Within r2SCAN, LaNiPN in P4/nmm is found to have a P 3p electron count per atom (filled states) of 3.2, a phosphorus 3p band centre (filled states only, Fermi level at zero) of -5.28 eV, a N 2p electron count per atom (filled states) of 4.0 and a nitrogen 2p band centre (filled states only, Fermi level at zero) of -4.14 eV.
Within r²SCAN+U, NaSmCoWO6 in P21 is found to have an O 2p electron count per atom (filled states) of 5.0 and an oxygen 2p band centre (filled states only, valence band top at zero) of -3.02 eV.
Y3Ir in Pnma was studied in r2SCAN, where its Y 4d electron count per atom (filled states) equals 2.0, its yttrium 4d band centre (filled states only, Fermi level at zero) equals -1.76 eV, its Ir 5d electron count per atom (filled states) equals 8.1 and its iridium 5d band centre (filled states only, Fermi level at zero) equals -2.85 eV.
TiNb2Ga4 in I4/mmm was studied in r2SCAN, where its Ti 3d electron count per atom (filled states) equals 2.8, its titanium 3d band centre (filled states only, Fermi level at zero) equals -1.35 eV, its Nb 4d electron count per atom (filled states) equals 4.4, its niobium 4d band centre (filled states only, Fermi level at zero) equals -2.41 eV, its Ga 4s electron count per atom (filled states) equals 1.0 and its gallium 4s band centre (filled states only, Fermi level at zero) equals -7.18 eV.
Within r2SCAN, Rh5Be6Zn in Immm is found to have a Rh 4d electron count per atom (filled states) of 8.3, a rhodium 4d band centre (filled states only, Fermi level at zero) of -2.75 eV, a Zn 3d electron count per atom (filled states) of 9.9 and a zinc 3d band centre (filled states only, Fermi level at zero) of -7.52 eV.
Fr5Rb3H8 in R-3m was studied in r²SCAN+rVV10, where its Rb 4p electron count per atom (filled states) equals 6.0, its rubidium 4p band centre (filled states only, valence band top at zero) equals -10.93 eV, its H 1s electron count per atom (filled states) equals 1.6 and its hydrogen 1s band centre (filled states only, valence band top at zero) equals -0.75 eV.
Ca2La3Ru in Immm was studied in r2SCAN, where its La 5d electron count per atom (filled states) equals 2.2, its lanthanum 5d band centre (filled states only, Fermi level at zero) equals -1.46 eV, its La 4f electron count per atom (filled states) equals 0.2, its lanthanum 4f band centre (filled states only, Fermi level at zero) equals -1.65 eV, its Ru 4d electron count per atom (filled states) equals 7.4 and its ruthenium 4d band centre (filled states only, Fermi level at zero) equals -2.29 eV.
TcC5O5Br in Pnma was studied in r²SCAN+rVV10, where its Tc 4d electron count per atom (filled states) equals 6.0, its technetium 4d band centre (filled states only, valence band top at zero) equals -2.75 eV, its C 2p electron count per atom (filled states) equals 2.1, its carbon 2p band centre (filled states only, valence band top at zero) equals -6.09 eV, its O 2p electron count per atom (filled states) equals 4.3 and its oxygen 2p band centre (filled states only, valence band top at zero) equals -6.54 eV.
Within r2SCAN, ErNiGa4 in Cmcm is found to have an Er 5d electron count per atom (filled states) of 2.3, an erbium 5d band centre (filled states only, Fermi level at zero) of -3.05 eV, a Ni 3d electron count per atom (filled states) of 8.9, a nickel 3d band centre (filled states only, Fermi level at zero) of -2.46 eV, a Ga 4s electron count per atom (filled states) of 1.1 and a gallium 4s band centre (filled states only, Fermi level at zero) of -6.72 eV.
Sc5Co2Cu in I4/mcm was studied in r2SCAN, where its Sc 3d electron count per atom (filled states) equals 1.9, its scandium 3d band centre (filled states only, Fermi level at zero) equals -1.62 eV, its Co 3d electron count per atom (filled states) equals 8.0, its cobalt 3d band centre (filled states only, Fermi level at zero) equals -1.73 eV, its Cu 3d electron count per atom (filled states) equals 9.7 and its copper 3d band centre (filled states only, Fermi level at zero) equals -3.20 eV.
SrRhH5 in Pbcm was studied in r2SCAN, where its Rh 4d electron count per atom (filled states) equals 8.3, its rhodium 4d band centre (filled states only, valence band top at zero) equals -2.36 eV, its H 1s electron count per atom (filled states) equals 1.3 and its hydrogen 1s band centre (filled states only, valence band top at zero) equals -3.65 eV.
LaInSb2 in P4/mmm was studied in r²SCAN+rVV10, where its In 5p electron count per atom (filled states) equals 1.7, its Sb 5s electron count per atom (filled states) equals 1.6, its antimony 5s band centre (filled states only, Fermi level at zero) equals -9.18 eV, its Sb 5p electron count per atom (filled states) equals 3.2 and its antimony 5p band centre (filled states only, Fermi level at zero) equals -2.76 eV.
Within r2SCAN, Sc4NS3 in Cmmm is found to have a Sc 3d electron count per atom (filled states) of 1.7, a scandium 3d band centre (filled states only, Fermi level at zero) of -3.41 eV, a N 2p electron count per atom (filled states) of 4.3, a nitrogen 2p band centre (filled states only, Fermi level at zero) of -4.41 eV, a S 3p electron count per atom (filled states) of 4.8 and a sulfur 3p band centre (filled states only, Fermi level at zero) of -5.34 eV.
Within r²SCAN+rVV10, NiTeSe in P3m1 is found to have a Se 4p electron count per atom (filled states) of 4.5 and a selenium 4p band centre (filled states only, Fermi level at zero) of -3.74 eV.
Within r²SCAN+rVV10, PbEuTe2 in P4/mmm is found to have a Te 5s electron count per atom (filled states) of 1.7, a tellurium 5s band centre (filled states only, valence band top at zero) of -11.65 eV, a Te 5p electron count per atom (filled states) of 4.5 and a tellurium 5p band centre (filled states only, valence band top at zero) of -3.04 eV.
C13H15CuN3O6S in P-1 was studied in r²SCAN+rVV10, where its N 2p electron count per atom (filled states) equals 3.6, its nitrogen 2p band centre (filled states only, valence band top at zero) equals -5.43 eV, its H 1s electron count per atom (filled states) equals 0.6, its hydrogen 1s band centre (filled states only, valence band top at zero) equals -6.36 eV, its Cu 3d electron count per atom (filled states) equals 9.3 and its copper 3d band centre (filled states only, valence band top at zero) equals -2.13 eV.
Within r²SCAN+rVV10, RbTl2AuO2 in Pnnm is found to have a Rb 4p electron count per atom (filled states) of 5.9, a rubidium 4p band centre (filled states only, valence band top at zero) of -10.36 eV, a Tl 6s electron count per atom (filled states) of 1.6, a thallium 6s band centre (filled states only, valence band top at zero) of -4.38 eV, a Tl 6p electron count per atom (filled states) of 1.0 and a thallium 6p band centre (filled states only, valence band top at zero) of -2.76 eV.
Within r2SCAN, Na2CdSi2O6 in Pmn2_1 is found to have a Cd 4d electron count per atom (filled states) of 9.9, a cadmium 4d band centre (filled states only, valence band top at zero) of -6.05 eV, a Si 3p electron count per atom (filled states) of 0.9, a silicon 3p band centre (filled states only, valence band top at zero) of -4.30 eV, an O 2p electron count per atom (filled states) of 5.2 and an oxygen 2p band centre (filled states only, valence band top at zero) of -2.45 eV.
Within r2SCAN, Y4TiCo5 in P4/mmm is found to have an Y 4d electron count per atom (filled states) of 2.3, an yttrium 4d band centre (filled states only, Fermi level at zero) of -1.78 eV, a Ti 3d electron count per atom (filled states) of 2.9, a titanium 3d band centre (filled states only, Fermi level at zero) of -1.80 eV, a Co 3d electron count per atom (filled states) of 7.8 and a cobalt 3d band centre (filled states only, Fermi level at zero) of -1.74 eV.
Within r2SCAN, Ti5Si2As2 in Cmce is found to have a Ti 3d electron count per atom (filled states) of 3.0, a titanium 3d band centre (filled states only, Fermi level at zero) of -2.05 eV, a Si 3p electron count per atom (filled states) of 3.1, a silicon 3p band centre (filled states only, Fermi level at zero) of -3.55 eV, an As 4s electron count per atom (filled states) of 1.6 and an arsenic 4s band centre (filled states only, Fermi level at zero) of -11.83 eV.
Li4YOsO6 in C2 was studied in r2SCAN, where its Y 4d electron count per atom (filled states) equals 1.3, its yttrium 4d band centre (filled states only, valence band top at zero) equals -3.99 eV, its Os 5d electron count per atom (filled states) equals 5.3, its osmium 5d band centre (filled states only, valence band top at zero) equals -4.29 eV, its O 2p electron count per atom (filled states) equals 5.1 and its oxygen 2p band centre (filled states only, valence band top at zero) equals -3.30 eV.
Within r2SCAN, LaNiZnGa2 in Imm2 is found to have a Zn 3d electron count per atom (filled states) of 9.9, a zinc 3d band centre (filled states only, Fermi level at zero) of -7.23 eV, a Ga 4s electron count per atom (filled states) of 1.2, a gallium 4s band centre (filled states only, Fermi level at zero) of -6.35 eV, a Ga 4p electron count per atom (filled states) of 2.4 and a gallium 4p band centre (filled states only, Fermi level at zero) of -2.75 eV.
Ca2CuIn8 in P4/mmm was studied in r2SCAN, where its Cu 3d electron count per atom (filled states) equals 9.7, its copper 3d band centre (filled states only, Fermi level at zero) equals -3.52 eV, its In 5s electron count per atom (filled states) equals 1.3, its indium 5s band centre (filled states only, Fermi level at zero) equals -5.28 eV, its In 5p electron count per atom (filled states) equals 2.1 and its indium 5p band centre (filled states only, Fermi level at zero) equals -2.99 eV.
Within r2SCAN, Zr2S in Pnma is found to have a Zr 4d electron count per atom (filled states) of 3.2, a zirconium 4d band centre (filled states only, Fermi level at zero) of -2.10 eV, a S 3p electron count per atom (filled states) of 4.4 and a sulfur 3p band centre (filled states only, Fermi level at zero) of -5.92 eV.
Within r2SCAN, Ni8Ga2P in Immm is found to have a Ni 3d electron count per atom (filled states) of 8.9, a nickel 3d band centre (filled states only, Fermi level at zero) of -1.95 eV, a Ga 4s electron count per atom (filled states) of 1.3, a gallium 4s band centre (filled states only, Fermi level at zero) of -7.78 eV, a Ga 4p electron count per atom (filled states) of 2.7 and a gallium 4p band centre (filled states only, Fermi level at zero) of -4.05 eV.
Within r2SCAN, La6NiAl2 in P-62m is found to have a La 5d electron count per atom (filled states) of 2.3, a lanthanum 5d band centre (filled states only, Fermi level at zero) of -1.26 eV, a La 4f electron count per atom (filled states) of 0.1, a lanthanum 4f band centre (filled states only, Fermi level at zero) of -0.96 eV, a Ni 3d electron count per atom (filled states) of 8.8 and a nickel 3d band centre (filled states only, Fermi level at zero) of -2.13 eV.
HfCu4Zn8 in I4/mmm was studied in r2SCAN, where its Hf 5d electron count per atom (filled states) equals 3.8, its hafnium 5d band centre (filled states only, Fermi level at zero) equals -2.03 eV, its Cu 3d electron count per atom (filled states) equals 9.8, its copper 3d band centre (filled states only, Fermi level at zero) equals -3.42 eV, its Zn 3d electron count per atom (filled states) equals 10 and its zinc 3d band centre (filled states only, Fermi level at zero) equals -7.57 eV.
Within r2SCAN, Mo12NiSi3 in Pmmm is found to have a Mo 4d electron count per atom (filled states) of 5.3, a molybdenum 4d band centre (filled states only, Fermi level at zero) of -2.99 eV, a Ni 3d electron count per atom (filled states) of 8.7, a nickel 3d band centre (filled states only, Fermi level at zero) of -2.08 eV, a Si 3p electron count per atom (filled states) of 2.8 and a silicon 3p band centre (filled states only, Fermi level at zero) of -4.35 eV.
Within r²SCAN+rVV10, HfSnCl6 in P-31c is found to have a Hf 5d electron count per atom (filled states) of 2.4, a Sn 5s electron count per atom (filled states) of 2.0, a tin 5s band centre (filled states only, valence band top at zero) of -4.23 eV, a Sn 5p electron count per atom (filled states) of 1.3, a Cl 3p electron count per atom (filled states) of 5.4 and a chlorine 3p band centre (filled states only, valence band top at zero) of -2.59 eV.
Within r2SCAN, TiTaMnCo in P4mm is found to have a Co 3d electron count per atom (filled states) of 7.8 and a cobalt 3d band centre (filled states only, Fermi level at zero) of -2.61 eV.
Rb2NaScBi2 in Ibam was studied in r²SCAN+rVV10, where its Bi 6p electron count per atom (filled states) equals 4.4 and its bismuth 6p band centre (filled states only, valence band top at zero) equals -1.20 eV.
Within r2SCAN, ThB2C in R-3m is found to have a C 2p electron count per atom (filled states) of 3.2 and a carbon 2p band centre (filled states only, Fermi level at zero) of -5.09 eV.